Simulation summary

formula; functional; remark; result
monolayer MoSe₂ channel with an amorphous B₂O₃ dielectric; r2SCAN with hybrid band edges; "a learned potential made the glass; this method failed its lab check"; "electron barrier 3.11 eV; hole barrier 5.475 eV"
interface between Sb and ZnTe(001); r2SCAN with HSE06 band edges; "this method failed a lab check: a barrier's change between two contacts on one III–V crystal; this method failed a lab check: a barrier's change between two nitrides or other such compounds on Si or Ge"; "electron barrier 1.56 eV; hole barrier 0.40 eV"
Rh(111)/Sr₂TiO₄(001) interface; r2SCAN+rVV10 with HSE06 band edges; -; electron barrier 1.10 eV
Nb3Ge on Ga2AsSb(001); r2SCAN with HSE06 band edges; this method failed its lab check; "electron barrier 0.13 eV; hole barrier 0.28 eV"
amorphous Nb0.9Sc0.1O2.4 on GaN; r2SCAN with hybrid band edges; "a learned potential made the glass; this method failed a lab check: barrier for electrons"; electron barrier 1.046 eV
TiTe₂/monolayer MoSSe (S side down); r2SCAN+rVV10 with HSE06 band edges; this method failed a lab check: a barrier's change between two contacts, against spectra; "electron barrier 0.631 eV; hole barrier 1.316 eV"
Fm-3m Au(100) on Pbam PbZrO3(001); r2SCAN+rVV10 with HSE06 band edges; this method failed a lab check: a barrier's change between two metals on one substrate; "electron barrier 1.53 eV; hole barrier 2.00 eV"
VS₂/monolayer ZrSe₂; r2SCAN+rVV10 with HSE06 band edges; this method failed a lab check: a barrier's change between two contacts, against spectra; "electron barrier 0.60 eV; hole barrier 0.442 eV"
monolayer GeSe on TaN(110); r2SCAN+rVV10 with HSE06 band edges; "the sheet didn't stay whole; this method failed a lab check: a barrier's change between two contacts, against spectra"; "electron barrier 1.274 eV; hole barrier 0.596 eV"
interface between YPt₂ and 6H-SiC(0001); r2SCAN with HSE06 band edges; this method failed its lab check; "electron barrier 1.36 eV; hole barrier 1.55 eV"
Pm-3m AuZn(111) on P63/mmc MoSe2(0001); r2SCAN+rVV10 with HSE06 band edges; this method failed a lab check: a barrier's change between two metals on one substrate; "electron barrier 0.51 eV; hole barrier 0.89 eV"
interface between ScPd₂Ga and InAlP₂(001); r2SCAN with HSE06 band edges; this method failed its lab check; "electron barrier 0.92 eV; hole barrier 1.32 eV"
La(0001) [P6₃/mmc]/WS₂(0001) [P6₃/mmc]; r2SCAN+rVV10 with HSE06 band edges; this method failed a lab check: a barrier's change between two metals on one substrate; "electron barrier 0.49 eV; hole barrier 1.01 eV"
GaN channel with an amorphous Zn₀.₉Y₀.₁O₀.₆₄N₀.₂₇ dielectric; r2SCAN with hybrid band edges; "a learned potential made the glass; this method failed a lab check: barrier for electrons"; electron barrier -0.863 eV
Nb(110)/LaAlO₃(11−20) interface; r2SCAN+rVV10 with HSE06 band edges; -; electron barrier 1.19 eV
HfSi(210) [Pnma]/Sr₂Sn(100) [Pnma]; r2SCAN+rVV10 with HSE06 band edges; this method failed a lab check: a barrier's change between two metals on one substrate; "electron barrier 0.37 eV; hole barrier 0.16 eV"
PtSi(100) [Pnma]/CaSnO₃(01-12) [R-3]; r2SCAN+rVV10 with HSE06 band edges; this method failed a lab check: a barrier's change between two metals on one substrate; "electron barrier 1.70 eV; hole barrier 3.11 eV"
interface between ZrPd₃ and SiGe(001); r2SCAN with HSE06 band edges; this method failed its lab check; "electron barrier 0.85 eV; hole barrier 0.19 eV"
PdSn4 on AlGaN2(000-1); r2SCAN with HSE06 band edges; this method failed its lab check; "electron barrier 1.71 eV; hole barrier 2.47 eV"
interface between V₃Si and Si(001), with Ca segregated at the interface; r2SCAN with HSE06 band edges; this method failed its lab check; "electron barrier 0.41 eV; hole barrier 0.71 eV"
interface between PtSn₂ and InAs(001); r2SCAN with HSE06 band edges; this method failed its lab check; "electron barrier -0.24 eV; hole barrier 0.49 eV"
Zr₃O(0001) [R-3c]/ScAlN₂(100) [Pmc2₁] [wurtzite (11-20)]; r2SCAN+rVV10 with HSE06 band edges; this method failed a lab check: a barrier's change between two metals on one substrate; "electron barrier 1.63 eV; hole barrier 2.57 eV"
monolayer ZrS2 on ZrSiS; r2SCAN+rVV10 with HSE06 band edges; this method failed a lab check: a barrier's change between two contacts, against spectra; "electron barrier 0.268 eV; hole barrier 1.718 eV"
interface between Be and InP(110); r2SCAN with HSE06 band edges; "this method failed a lab check: a barrier's change between two contacts on one III–V crystal; this method failed a lab check: a barrier's change between two nitrides or other such compounds on Si or Ge"; "electron barrier -0.08 eV; hole barrier 1.42 eV"